DFT results

PBEsol gives SnGaF5 in C2/c a formation enthalpy of -2.45 eV atom⁻¹.
MS0 gives the point defect Ti_Ca (q = 0) in CaTiIr2Ge in I-4m2 (25-atom supercell, referenced to the pure elements) (remark: doubtful: it includes the strain energy of another functional's geometry) an energy of formation of 0.89 eV.
LDA gives Sc3NiZn2 in P4/mmm an average DOS within approximately ±0.2 eV of the Fermi level of 0.798 states/eV per atom.
r²SCAN predicts that TaPt2 (001) in Pnma (8.5 Å thick film) has a work function φ of 4.18 eV.
PET-OMat-S (machine-learned potential) predicts that a neutral In-on-Ga antisite (site 1 of 2) in Ba2InGa3 in Fmmm (24-atom cell, from the pure elements) has an energy of formation of 0.11 eV.
DD-r²SCANH predicts that ordered Al0.75In0.25Br3 in C2 has a calculated band gap of 5.34 eV.
r²SCAN predicts that InGaAl4SbAs5 in Cm has an average electron effective mass of 0.10 mₑ.
LDA gives the point defect Ta_Mo (8-fold site) in Nb3WMo4 in P4/mmm (dopant: Ta, 25%) an average DOS within approximately ±0.4 eV of the Fermi level of 0.670 states/eV per atom.
HSE06 predicts that the point defect Vac_Ag (q = 0) in Sc4Ag2ZnAl in R-3m (32-atom supercell, referenced to the pure elements) (remark: doubtful: it includes the strain energy of another functional's geometry) has an energy of formation of 1.45 eV.
PET-MAD-S 1.6 (machine-learned potential) predicts that Ti3TaRu4 (110) in P4/mmm (10.9 Å thick film) has a surface energy γ of 2.62 J/m².
HSE06+D3(BJ) predicts that the point defect Vac_H (q = 0) in TaTe2H in R3m (28-atom supercell, referenced to the pure elements) (remark: doubtful: it includes the strain energy of another functional's geometry) has an energy of formation of 0.70 eV.
PBEsol gives InAuZrTe3 in P21/m (remark: without LO-TO splitting) a top zone-centre optical mode of 213 cm-1.
r²SCAN predicts that Cu substituting for Ir in Ta4Ir in I4/m (1 in 5) has a cell length a of 7.197 Å, a cell parameter along the c axis of 3.310 Å, an average bond length at the dopant site (8 nearest neighbors) of 2.786 Å and a relative change in volume per atom of -0.089 %.
r²SCAN+SOC gives Al substituting for Ge (site 5 of 5) in Sn3Ge5Si4 in Cm (1 in 15) (remark: doubtful) a substitution energy of 0.10 eV.
HSE06 predicts that Ag6ZnSn2 in Immm (remark: doubtful: it includes the strain energy of another functional's geometry) has a formation enthalpy of 0.06 eV atom⁻¹.
HISS predicts that the (110) surface of BaAg2SiSe2Te2 in Fmm2 (10.9 Å film) (remark: doubtful: it includes the strain energy of another functional's geometry) has a surface energy γ of 0.23 J/m².
PBEsol predicts that the point defect Vac_Sc (q = 0) (next to 2 Ge, 3 S and 1 Sc) in Sc4GeS2 in P2_1/m (supercell of 28 atoms) has an average DOS within approximately ±0.4 eV of the Fermi level of 0.638 states/eV per atom.
r²SCAN gives Cd3Hg2S4Te in Imm2 (remark: doubtful: the gap is so narrow that the bands may be inverted) an average electron effective mass of 0.06 mₑ.
HSE06 predicts that vanadium substituting for Ti (site 2 of 2) in Ti2Ir3Rh3 in P-6m2 (1/6 substitution) has an average DOS within approximately ±0.4 eV of the Fermi level of 0.562 states/eV per atom.
r²SCAN predicts that LaY4GaSe4 in Cm (remark: doubtful: it includes the strain energy of another functional's geometry) has an E_mix (ref. La5GaSe4 and Y5GaSe4, both I4/m) of 14.61 meV atom⁻¹.
PBEsol gives Se substituting for Si in BaSi2 in P4332 (1 in 32) a substitution energy of -0.45 eV.
HSE06 predicts that KIrS2 (11-20) in R3m (9.2 Å thick film) has a calculated band gap of 1.21 eV.
r²SCAN gives the point defect Mn_Fe in La2FeAlO6 in C2/m (1/4 substitution) (remark: not the ground state) a calculated ε(lowest unoccupied) − ε(highest occupied) of 0.388 eV.
PBEsol predicts that a neutral Y interstitial in YRhPt2 in P4/mmm (32-atom cell) (remark: doubtful: the cell, or its vacuum, may be too small for this result) has an average DOS within approximately ±0.4 eV of the Fermi level of 0.740 states/eV per atom.
PET-OMat-S (machine-learned potential) predicts that YAgCuIn in F-43m has a wavenumber of the lowest-lying optical phonon at the Brillouin zone centre (negative if imaginary) of 90.38 cm-1.
TASK gives V6WGe in Pm-3 an average DOS within approximately ±0.4 eV of the Fermi level of 0.800 states/eV per atom.
PBEsol+DMFT gives the point defect F_i (q = 0) in V2Te9 in C2/c (supercell of 44 atoms) (remark: doubtful: the cells may differ in a second way, such as a distortion that only some of them made, so their differences needn't come from the stated change) a maximum dynamically screened moment of a d shell in the paramagnetic state of 1.631 μ_B and a largest instantaneous d-electron local moment of 2.288 μ_B.
PBEsol predicts that a neutral In-on-Sn antisite in AgInSn in P2/m (24-atom cell) has an average DOS within approximately ±0.4 eV of the Fermi level of 0.363 states/eV per atom.
HISS predicts that YNiGe3 (100) in Cmmm (4.0 Å thick film) (remark: doubtful: it includes the strain energy of another functional's geometry) has a surface energy γ of 1.32 J/m².
PBEsol gives V2Mo13 (001) in P-1 (12.7 Å thick film) a surface energy γ of 3.56 J/m².
mBEEF gives CrIr5 (010) in Cmmm (22.7 Å thick film) (remark: doubtful: it includes the strain energy of another functional's geometry) a surface energy γ of 3.05 J/m².
r²SCAN+rVV10 gives PbClBr (110) in Pnma (7.8 Å thick film) a valence band maximum below the vacuum level of 6.96 eV.